Simulation summary

Task: estimate the PBE+D3 result for the (010) surface of Ga2AlNAs2 (Imm2) (7.7 Å film).
Answer: electron affinity 4.25 eV

Q: What does PBE+D3(BJ) give for a sheet of InGaSe2 (Pm) (1 layer)?
A: The electron affinity is 4.18 eV.

Task: estimate the PBE+D4 result for wurtzite zinc(II) sulfide (11-20) (P6₃mc) (5.7 Å thick).
Answer: electron affinity 3.33 eV
Measurements on ZnS (zincblende, F-43m) find an electron affinity of 3.9 eV.

Task: estimate the r2SCAN+D4 result for a two-dimensional crystal of antimony(III) selenide (Sb₂Se₃) (Pnma) (2 layers thick).
Answer: electron affinity 4.18 eV
Measurements on Sb2Se3 (Pnma) find an electron affinity of 4.15 eV.

Q: What does PBE give for alpha-quartz silicon dioxide (0001) (P3₁21) (5.5 Å thick)?
A: The electron affinity is 4.86 eV.
Experimentally, SiO2 (amorphous) has an electron affinity of 0.9 eV (300 K, approximate).

Q: What does PBE0@PBE give for AlAgSSe (010) (Cc) (4.2 Å thick)?
A: The electron affinity is 2.91 eV.

Q: What does LDA give for the (110) surface plane of germanium (Ge) (Ia-3) (9.7 Å layer with hydrogen surface passivation)?
A: The electron affinity is 3.85 eV.

Task: estimate the BLYP result for a two-dimensional crystal of MoSSe (C2/m) (2 layers thick).
Answer: electron affinity 3.71 eV

Task: estimate the HSE06@PBE result for B₃N₂P (100) (Imm2) (6.9 Å thick).
Answer: electron affinity 3.88 eV

Task: estimate the LDA result for a two-dimensional crystal of BiSnSbTe₄ (R3m) (1L).
Answer: electron affinity 4.48 eV

Task: estimate the LDA result for SnHfO₄ (001) (P2₁/c) (5.3 Å thick).
Answer: electron affinity 4.81 eV

Task: estimate the PBEsol result for the (110) surface of diamond cubic Si (Fd-3m) (3.8 Å film, hydrogen-capped).
Answer: electron affinity 3.04 eV

Task: estimate the HSE06@PBE result for wurtzite boron phosphide (10-10) (5.5 Å thick).
Answer: electron affinity 4.17 eV

Q: What does PBEsol give for the (010) surface of NaNO2 (Imm2) (13.7 Å film)?
A: The electron affinity is 4.34 eV.

Q: What does HSE06@PBE give for GaInP₂ (11-20) (P3m1) (8.0 Å thick)?
A: The electron affinity is 3.49 eV.

Task: estimate the PBE+D3(BJ) result for a two-dimensional crystal of VLuAs₂Cl₂ (Pm) (2 layers thick) (remark: doubtful).
Answer: electron affinity 5.00 eV

Task: estimate the LAK result for the (110) surface of SrCaTe2 (P4/mmm) (16.2 Å film).
Answer: electron affinity 2.49 eV

Task: estimate the PBE result for neutral Sn on the Mg site in a sheet of SnMg₂Br₆ (27-atom simulation cell).
Answer: electron affinity 3.54 eV

Q: What does PBEsol give for a sheet of PdPtBr4 (remark: doubtful)?
A: The electron affinity is 4.67 eV.

Task: estimate the PBE result for Zn₃Cd₂S₃Te₂ (11-20) (R3m) (4.2 Å thick).
Answer: electron affinity 3.40 eV

Q: What does LDA give for AlIn₂P₂As (11-20) (P3m1) (8.3 Å thick)?
A: The electron affinity is 4.02 eV.

Q: What does rev-vdW-DF2 give for a two-dimensional crystal of δ-gallium(II) selenide (3 layers thick)?
A: The electron affinity is 4.41 eV.
In the lab, GaSe (phase not stated) shows an electron affinity of 3.35 eV.

Task: estimate the LDA result for a two-dimensional crystal of lead dibromide (PbBr₂) (Cmce) (1L).
Answer: electron affinity 4.60 eV

Q: What does r2SCAN+D3(BJ) give for a two-dimensional crystal of Ga₂TeS (R3m) (1L) (remark: doubtful)?
A: The electron affinity is 4.29 eV.

Task: estimate the PBEsol result for AlGaO₃ (11-20) (R3m) (9.2 Å thick).
Answer: electron affinity 4.56 eV

Q: What does HSE06@PBE give for a two-dimensional crystal of aluminum trichloride (AlCl₃) (C2/m) (3 layers thick)?
A: The electron affinity is 2.06 eV.

Q: What does PBE0@PBE give for GaLiNa₂As₂ (110) (Cmce) (4.6 Å thick)?
A: The electron affinity is 2.46 eV.

Q: What does PBE+D3(BJ) give for a two-dimensional crystal of Sn₅S₇Se₃ (Cm) (2 layers thick) (remark: doubtful)?
A: The electron affinity is 5.29 eV.

Task: estimate the PBE+D3(BJ) result for the (100) surface plane of aluminum orthophosphate (AlPO₄) (I-4) (10.1 Å thick).
Answer: electron affinity 4.50 eV

Q: What does PBEsol give for the (001) surface plane of hafnium titanate (HfTiO₄) (P2₁) (5.0 Å thick)?
A: The electron affinity is 2.02 eV.

Task: estimate the PBEsol result for a two-dimensional crystal of hafnium disulphide (HfS₂).
Answer: electron affinity 5.18 eV

Task: estimate the HSE06@PBE result for BeLiBO₃ (010) (P-1) (7.9 Å thick).
Answer: electron affinity 1.23 eV